Calculated properties

We ran vdW-DF3-opt1 on D022 TaAl3 (I4/mmm) and found that its DOS within ~0.4 eV of E_F is 0.186 states/eV per atom.